Calculated properties

| formula | space group | system | experiment | functional | remark | result |
|---|---|---|---|---|---|---|
| Mg2ZnSi3N6 | Cm | (0 1 0)-oriented surface, 9.2 Å film | - | PW91 | - | theoretical band gap 1.38 eV |
| BiSb3S2Te4 | Cm | neutral Sb vacancy defect (site 2 of 3), 30-atom cell | - | r²SCAN+D4 | - | theoretical highest occupied to lowest unoccupied eigenvalue gap 0.000 eV |
| diamond cubic Si | Fd-3m | - | longitudinal speed of sound = 8430 m/s, transverse speed of sound = 5.39 km/s (single crystal), Debye temperature = 658 K (diamond) | r2SCAN | - | longitudinal wave velocity of the polycrystalline aggregate 9.016 km s⁻¹; shear sound speed (polycrystalline) 5.439 km s⁻¹; elastic-constant Debye temperature TD 657.2 K |
| SiGe3 | P-4m2 | - | - | r2SCAN | - | V/N 22.2 Å³ per atom |
| Hf2ZrTiO8 | Pm | neutral O vacancy (next to 1 Hf and 2 Zr), 24-atom cell | - | PBEsol | - | average outward displacement of the defect's nearest neighbors -0.005 Å; largest host-atom relaxation distance 0.114 Å |
| ordered Ge0.25Si0.75O2 | C2 | neutral Si vacancy defect (site 2 of 2), 24-atom cell | - | PBE0@PBE | doubtful | theoretical largest energy gap near the Fermi level 3.188 eV |
| ordered In0.5Al0.5N | P3m1 | neutral antisite Al on the In sublattice, 36-atom cell, from the pure elements | - | PET-OMat-S (machine-learned potential) | - | energy of formation -3.24 eV |
| FePtSi4 | R-3m | (11-20)-oriented surface, 3.8 Å film | - | PBEsol | doubtful | surface energy σ 1.62 J/m2 |